Compound & System & Theory & Remark & Bromine-hydrogen distance in the activated complex (bond being broken) [angstrom] & Rigid-slab imaginary frequency at the first-order saddle point, given as a positive number [1/cm] & net Bader charge on the adsorbate in the activated complex [e] & ZPE correction to E$_a$,fwd [eV] \\
\hline
surface reaction HBr(a) → Br(a) + H(a) over Al-terminated Al$_3$Ti(110) precovered by Br at 8.6 per nm² & 1.4 nm² cell & rev-vdW-DF2 & the layer has a lower arrangement that the search missed; the surface itself rearranges; counts from the reactant's rearranged layer; may include a further rebuilding of the surface & 1.59 & 81 & -0.33 & -0.05 \\